Simulation summary

With PBEsol, we obtain for Sb substituting for Sn in a sheet of HfSnMoS₆ (1 out of 4) a WF of 5.56 eV.

Experiment gives HfN (Fm-3m) a work function of 3.7 eV. Calculations on the rock salt HfN (001) surface (#225) (film thickness 11.3 Å) with PBEsol yield a WF of 2.37 eV.

With r2SCAN, we obtain for the CuAl2-type Ta₂Ni (101) surface (#140) (film thickness 3.8 Å) a WF of 4.25 eV.

In experiments on FeB (Pnma), the work function is 3.6 eV. With PBE, we obtain for the FeB (001) surface (#63) (film thickness 8.8 Å) a WF of 4.96 eV.

With LDA, we obtain for the Co₂NiSi₆ (100) surface (#139) (film thickness 5.6 Å) a WF of 5.07 eV.

Calculations on a (001) film of FeMoSi2 (about 9 Å thick (on the ordered crystal's own axes), with Cr for the outermost Mo) with PBEsol yield a WF of 4.18 eV.

With r2SCAN, we obtain for a thin (111)-oriented layer of AuIn₂ (≈11 Å thick, In → Si substitution at the outermost In sites) a WF of 4.86 eV.

Calculations on Al substituting for Ge (next to 2 Se and 1 Te) in a sheet of Ge4Se3Te (1 in 16) with WC (remark: doubtful) yield a WF of 3.91 eV.

Calculations on the (11-20) surface of CrSe (P63/mmc) (3.7 Å film) with PBEsol (remark: not the ground state) yield a WF of 4.20 eV.

Calculations on the PdTeSe (112̄0) surface (#156) (film thickness 9.9 Å) with PBE yield a WF of 4.60 eV.

With optB88-vdW, we obtain for a 2D sheet of TaWSe₄ (#12) (1 ML) a WF of 5.47 eV.

Calculations on a thin (100)-oriented layer of Pd₂Ni₃ (film thickness ~7 Å, {211}-oriented with respect to the parent cubic axes, Pt in place of the outermost Pd) with PW91 yield a WF of 5.33 eV.

With PBE, we obtain for the Zr₂CN (101̄0) surface (#166) (film thickness 3.8 Å) a WF of 2.54 eV.

With r2SCAN, we obtain for the BaAl₄ (100) surface (#139) (film thickness 11.3 Å) a WF of 3.50 eV.

With PBEsol, we obtain for the CsC₈ (101̄0) surface (#191) (film thickness 12.9 Å) a WF of 2.88 eV.

With LDA, we obtain for a thin (0001)-oriented layer of Ag₂Cu (~13 Å slab cut parallel to the {111} planes of the cubic parent structure) (remark: doubtful: the k-mesh, or the interpolation on it, may be too coarse) a WF of 4.77 eV.

Calculations on the AuCu3-type YIn₃ (111) surface (#221) (film thickness 5.4 Å) with PBE yield a WF of 3.50 eV.

With PBEsol, we obtain for a thin (100)-oriented layer of ZrTiSi₂ (about 7 Å thick, orientation given in the ordered crystal's axes, with hafnium in place of the outermost titanium) a WF of 3.63 eV.

Calculations on the Li₂AgP (0001) surface (#194) (film thickness 11.5 Å) with PBE yield a WF of 2.07 eV.

Calculations on the ZrTaIr₂Si₂ (100) surface (#31) (film thickness 7.7 Å) with LDA yield a WF of 4.48 eV.

With LDA, we obtain for a 2D sheet of PtSTe (#156) (N = 2 layers) (remark: doubtful) a WF of 4.30 eV.

Calculations on a 2D sheet of WSeTe (#186) (N = 4 layers) with r²SCAN+rVV10 (remark: doubtful) yield a WF of 3.23 eV.

With r²SCAN+rVV10, we obtain for a 2D sheet of GeSb₂Se₄ (#160) (N = 2 layers) (remark: doubtful) a WF of 4.52 eV.

With PBEsol, we obtain for the Ru₂Al₃ (001) surface (#139) (film thickness 14.3 Å) a WF of 3.33 eV.